Calculations on FeNi (R-3m) with GGA-PBE (remark: doubtful: it includes the strain energy of another functional's geometry) yield an energy relative to the CsCl type structure of -74.63 meV/atom.
Calculations on CoAl (R-3m) with r²SCAN (remark: doubtful: it includes the strain energy of another functional's geometry) yield an energy relative to the CsCl type structure of 373.2 meV/atom.